Calculated properties

Calculations on rhombohedral CsO<sub>3</sub>Ru (#166) with MACE-MPA-0 (machine-learned potential) yield a formation enthalpy of -1.24 eV/atom. Calculations on cubic As<sub>3</sub>NSc<sub>4</sub> (#221) with GGA-PBEsol yield a formation enthalpy of -1.23 eV/atom. With SCAN, we obtain for trigonal B<sub>4</sub>Ga<sub>2</sub>N<sub>5</sub>P (#156) (remark: doubtful: it includes the strain energy of another functional's geometry) a formation enthalpy of -0.50 eV/atom. Calculations on hexagonal MgNSc<sub>2</sub> (#194) with GGA-PBEsol yield a formation enthalpy of -1.05 eV/atom. Calculations on trigonal Al<sub>2</sub>AsGa<sub>2</sub>P<sub>3</sub> (#156) with r2SCAN meta-GGA yield a formation enthalpy of -0.59 eV/atom. Calculations on monoclinic Ag<sub>3</sub>KO<sub>6</sub>Rb<sub>2</sub> (#12) (C2/m order with 33% unlike pairs) with MACE-MPA-0 (machine-learned potential) yield a formation enthalpy of -0.76 eV/atom. Calculations on monoclinic ordered GaSe<sub>0.25</sub>S<sub>0.75</sub> (#12) (C2/m order with 44% unlike pairs) with MACE-MPA-0+D3(BJ) (machine-learned potential) yield a formation enthalpy of -0.69 eV/atom. Calculations on triclinic C<sub>10</sub>H<sub>8</sub>Br<sub>2</sub>Cl<sub>2</sub>N<sub>2</sub>Pd (#2) with DFT-LDA (remark: doubtful: it includes the strain energy of another functional's geometry) yield a formation enthalpy of -0.15 eV/atom. With GGA-PBEsol, we obtain for tetragonal LiNaO<sub>4</sub>PTl (#82) a formation enthalpy of -2.04 eV/atom. With MS0, we obtain for monoclinic InLa<sub>2</sub>Si<sub>2</sub> (#12) (remark: doubtful: it includes the strain energy of another functional's geometry) a formation enthalpy of -0.53 eV/atom. Calculations on tetragonal O<sub>10</sub>Sr<sub>4</sub>Zr<sub>3</sub> (#139) with SevenNet-l3i5+D3(BJ) (machine-learned potential) yield a formation enthalpy of -3.23 eV/atom. Calculations on monoclinic LiMg<sub>8</sub>Pd<sub>2</sub>Pt<sub>4</sub>Zn (#10) with GGA-PBEsol yield a formation enthalpy of -0.66 eV/atom. Calculations on trigonal Mo<sub>4</sub>Ta<sub>3</sub>V<sub>2</sub> (#164) with optPBE-vdW (remark: doubtful: it includes the strain energy of another functional's geometry) yield a formation enthalpy of -0.10 eV/atom. Calculations on tetragonal AlC<sub>2</sub>Nb (#123) with DFT-LDA yield a formation enthalpy of -0.09 eV/atom. Calculations on trigonal Nb<sub>10</sub>Pb<sub>7</sub> (#162) with HSE06 hybrid DFT yield a formation enthalpy of 0.20 eV/atom. With r2SCAN meta-GGA, we obtain for monoclinic AgSr<sub>2</sub>Tl (#11) a formation enthalpy of -0.36 eV/atom.